Simulation summary

Crystal  Symmetry  Case  Theory  Remark  Result
hexagonal Ta5NbN6  P-62m  C_N defect (next to 1 Nb and 4 Ta), with 16.7% carbon  r2SCAN  -  lattice parameter a 5.231 angstrom; cell parameter along the c axis 5.826 angstrom; mean dopant–neighbour distance over the 5 closest atoms 2.147 angstrom; relative change in volume per atom 1.030 %
ordered PtSe1.25S0.75  -  2D sheet  PBE  doubtful  IP 5.80 eV
M-type LuTaO4  C2/c  (010) surface, 16.3 Å film  PBE  -  IP 7.17 eV
(100) η2-AlCu surface  -  slab thickness = 6.0 Å  PBE  -  vacuum work function 4.26 eV
trigonal ZrTi2N3  P-3m1  Zr_Ti⁰ defect, 24-atom supercell, referenced to the pure elements  LDA  doubtful: it includes the strain energy of another functional's geometry  energy of formation -0.21 eV
(010) monoclinic Hf2W2N5 surface  C2/m  slab thickness = 6.4 Å  PBEsol  -  vacuum work function 2.95 eV
trigonal GaCCl  P-3m1  2D sheet, 2L  LDA  -  vacuum work function 6.17 eV
Ga2AlP3  P3m1  -  PBEsol  -  lattice parameter a 3.853 angstrom; cell parameter along the c axis 9.436 angstrom
cubic SrScIr4  F-43m  Ir_Sc⁰ defect, calculated in a cell of 24 atoms  PBEsol  -  electronic DOS in a window of about ±0.4 eV centered on the Fermi energy 0.898 states/eV per atom
(0001) t-Te surface  -  slab thickness = 15.9 Å  PBE  -  surface energy γ 0.36 J m-2
SrCuO2  Cmcm  K substituting for Sr, 1 in 8  SevenNet-0 (machine-learned potential)  -  substitution energy 2.79 eV
(100) tetragonal CaMnBi2 surface  P4/nmm  slab thickness = 9.1 Å  r2SCAN  not the ground state; doubtful: it includes the strain energy of another functional's geometry  surface energy γ 0.64 J m-2
(10-10) trigonal In6AsP2Sb3 surface  P31m  slab thickness = 20.1 Å  PBE  -  IP 4.52 eV
monoclinic ordered In0.6Ga0.4Te0.6Se0.4  C2/m  -  PBEsol  doubtful: it includes the strain energy of another functional's geometry  ΔE_f -0.30 eV per atom
orthorhombic ordered ZnS0.5Se0.5  Pmc2_1  -  HSE06@PBE  -  computed band gap 2.83 eV
tetragonal LaSiGeNbO8  I-4m2  -  LDA  -  single-crystal elastic constant C33 402.4 GPa; single-crystal elastic constant C44 64.40 GPa; highest zone-center phonon frequency of the computed cell 1034 1/cm; E_mix (ref. LaSi2NbO8 and LaGe2NbO8, both I-4m2) -9.367 meV per atom; Poisson's ratio from the Hill-averaged bulk and shear moduli 0.336; longitudinal wave velocity of the polycrystalline aggregate 7.459 km/s
ZrTiSi4  Amm2  neutral Si vacancy (site 3 of 4), 54-atom cell, from the pure elements  PET-OMat-S (machine-learned potential)  -  energy of formation 1.41 eV
hexagonal NbSSe  P-6m2  Cl_Se defect, 1/8 substitution  GFN1-xTB (tight binding)  -  electronic DOS in a window of about ±0.4 eV centered on the Fermi energy 0.921 states/eV per atom
InCl  -  sheet  PBE  -  CBM depth below vacuum 2.46 eV
hexagonal LaPd5  P6/mmm  -  PBE  -  electronic DOS in a window of about ±0.4 eV centered on the Fermi energy 0.744 states/eV per atom
Li  -  (110) thin film, ~7 Å thick, outermost Li replaced by Ca  LDA  -  vacuum work function 2.28 eV
(110) tetragonal ZrVC2 surface  P4/mmm  slab thickness = 8.9 Å  PBEsol  -  surface energy γ 1.21 J m-2
rhombohedral KInS2  R-3m  In_K⁰ defect, calculated in a cell of 28 atoms  r2SCAN  -  average outward breathing displacement of the defect's nearest neighbours -0.008 angstrom; displacement d_max of the most displaced host atom 0.032 angstrom
GeSi3O8  Cmmm  neutral O vacancy (site 1 of 3), 24-atom cell  PBEsol  -  average outward breathing displacement of the defect's nearest neighbours -0.173 angstrom; displacement d_max of the most displaced host atom 0.669 angstrom